First-principles data

ωB97X-D3(BJ) predicts that the gas-phase oxidative addition Rh(Me-amd)(CO) + PH3 → RhH(Me-amd)(PH2)(CO) (Me-amd: N,N'-dimethylacetamidinate) (remark: the bond is only partly broken in the product) has a P···H distance for the cleaved bond in the product of 1.73 Å, a Mayer bond order between the formerly bonded P and H atoms in the product of 0.47, a new Rh–P bond length in the product of 2.32 Å, a Rh-P Mayer BO (bond formed, product) of 0.78, a new Rh–H bond length in the product of 1.60 Å and a Rh-H Mayer BO (bond formed, product) of 0.56. ωB97X-D3(BJ) gives the oxidative addition reaction Ru(CO)4 + PH3 → RuH(PH2)(CO)4 in the gas phase a P···H distance for the cleaved bond in the product of 2.79 Å, a Mayer bond order between the formerly bonded P and H atoms in the product of 0.02, a new Ru–P bond length in the product of 2.46 Å, a Ru-P Mayer BO (bond formed, product) of 0.84, a new Ru–H bond length in the product of 1.63 Å and a Ru-H Mayer BO (bond formed, product) of 0.83.